r²SCAN predicts that Ag$_8$CaGe$_6$Sc$_2$Sr$_3$ (No. 42) has an average distance from Sr to its 12 nearest neighbors of 3.365 Å. HSE06 predicts that CaO$_{12}$Sr$_3$ (No. 5) has an average distance from Sr to its 12 nearest neighbors of 2.794 Å and an average distance from Ca to its 12 nearest neighbors of 2.714 Å.